Computed values

Crystal & Space group & System & Functional & Remark & Result & measured \\
\hline
cotunnite-type SrH2 & Pnma & - & DD-r2SCANH with spin-orbit coupling & - & excess of the least direct gap over the band gap by DD-r2SCANH 0.81 eV & - \\
Au2CuK3As2 & #12 & gap: HSE06, wavelength: 589, thickness: 500 & r2SCAN with spin-orbit coupling, by independent particles and with the shift to HSE06's gap & rough & absorption coefficient at 589 nm with spin-orbit coupling 13.77 per μm & - \\
Rh3ScB2 & #189 & - & DFT (r2SCAN) & - & energy of formation -0.71 eV per atom & - \\
Zr2Nb5Zn & P4/mmm & - & isotropic Eliashberg theory in PBEsol & - & superconducting temperature by isotropic Eliashberg theory 9.4 K & - \\
BaI2 & P-3m1 & - & r2SCAN+rVV10 & - & density 4.23 g/cm³; cohesive energy 3.70 eV/atom & BaI2 (Pnma): cohesive energy 237 kcal/mol; BaI2 (orthorhombic, Pnma): density 5.15 g/cm³ (298 K) \\
BeLi2F4 & #121 & - & rev-vdW-DF2 & - & energy of formation -3.21 eV per atom & BeLi2F4 (R-3): formation enthalpy -2274 kJ/mol (298 K) \\
Ca3MgHg4 & Im-3m & - & DFT (r2SCAN) & - & share of sunlight that a flat surface absorbs 21 %; plasmonic quality −ε1/ε2 at 555 nm 1.41; reflectance at 555 nm 73 %; transmittance of daylight through a film 10 nm thick 41 %; contrast of the reflectance between polarisations at 555 nm 0 points; ratio of the second-greatest to the greatest of the three principal plasma energies 1 & - \\
GaAlTe2 & I4cm & - & r2SCAN+D4 & - & density 4.97 g/cm³; energy above competing phases 101 meV/atom & - \\